Simulation summary

We ran LDA on SrTiO3 (perovskite, 4 f.u. cell, 1 Hf in place of Ti) ((001) film clamped to the lattice of SrVO3, space group P4, pseudocubic axes a ≤ b, single domain at 0 K and fixed strain) (remark: the same calculation in r2SCAN+rVV10 missed its lab check; for one orientation of the dopants; the cell is polar, so this may be a frozen ferroelectric's response; r2SCAN+rVV10 missed a lab check of how strain shifts anatase's soft mode; omits the quantum motion that keeps real SrTiO3 non-polar) and found that its P_ind normal to the film (E = 1 MV/cm, softer sense) is 3.56 μC cm⁻² and its volumetric energy storage density (ESD) at 1 MV/cm across the film thickness in the softer bias polarity is 1.79 J/cm³. We ran r2SCAN+rVV10 with PBEsol's Born charges and ε∞ on perovskite SrTiO3 with 4 Ca for Sr in 8 formula units (one quasi-random cell, (001) film at -2% biaxial strain, space group P42mc, pseudocubic axes a ≤ b, single domain at 0 K and fixed strain) (remark: this method missed its lab check; the perovskite cell's tilts and polarity may come from its cation order; for one orientation of the dopants; the cell is polar, so this may be a frozen ferroelectric's response; r2SCAN+rVV10 missed a lab check of how strain shifts anatase's soft mode; omits the quantum motion that keeps real SrTiO3 non-polar) and found that its P_ind normal to the film (E = 1 MV/cm, softer sense) is 3.31 μC cm⁻² and its volumetric energy storage density (ESD) at 1 MV/cm across the film thickness in the softer bias polarity is 1.69 J/cm³.